Calculated properties

At the PBEsol, for the best-conducting or the mean polarisation level, Hf3MgS6 in C2/m (wavelength: 633, thickness: 10) shows an energy of the lowest plasmon for the best-conducting or the mean polarisation of 1.53 eV.
At the r2SCAN, for the best-conducting or the mean polarisation level, Ag2Cu2Ga6O9 in P21/m (wavelength: 808, thickness: 10) shows an energy of the lowest plasmon for the best-conducting or the mean polarisation of 2.16 eV.
At the PBEsol, for the best-conducting or the mean polarisation level, HfWB2 in Amm2 (wavelength: 633, thickness: 10) (remark: above a zero of ε1 at 0.38 eV that is too damped to count) shows an energy of the lowest plasmon for the best-conducting or the mean polarisation of 22.55 eV.
According to PBEsol, for the best-conducting or the mean polarisation, CaMgPd in P4/nmm (wavelength: 800, thickness: 10) has an energy of the lowest plasmon for the best-conducting or the mean polarisation of 6.75 eV.
At the PBEsol, for the best-conducting or the mean polarisation level, HgMg4Ca in Cmmm (wavelength: 300, thickness: 10) shows an energy of the lowest plasmon for the best-conducting or the mean polarisation of 10.68 eV.
According to r2SCAN+rVV10, for the best-conducting or the mean polarisation, zinc monoarsenide in F-43m has an energy of the lowest plasmon for the best-conducting or the mean polarisation of 3.09 eV.
According to r2SCAN+rVV10, for the best-conducting or the mean polarisation, TlTe2 in I4/mmm has an energy of the lowest plasmon for the best-conducting or the mean polarisation of 2.90 eV.
At the PBE, for the best-conducting or the mean polarisation level, tantalum diantimonide in C2/m (wavelength: 633, thickness: 10) shows an energy of the lowest plasmon for the best-conducting or the mean polarisation of 17.48 eV.
At the PBEsol, for the best-conducting or the mean polarisation level, PdLi2Ge in F-43m (wavelength: 633, thickness: 10) shows an energy of the lowest plasmon for the best-conducting or the mean polarisation of 2.78 eV.
According to PBEsol, for the best-conducting or the mean polarisation, Sr2Pt in Fm-3m (wavelength: 633, thickness: 10) has an energy of the lowest plasmon for the best-conducting or the mean polarisation of 2.74 eV.
At the r2SCAN+rVV10, for the best-conducting or the mean polarisation level, Th2CaS3 in I4/mmm shows an energy of the lowest plasmon for the best-conducting or the mean polarisation of 2.56 eV.
According to PBEsol, for the best-conducting or the mean polarisation, Pb3Zn4S4 in P3m1 (wavelength: 555, thickness: 200) (remark: above a zero of ε1 at 2.74 eV that is too damped to count) has an energy of the lowest plasmon for the best-conducting or the mean polarisation of 15.11 eV.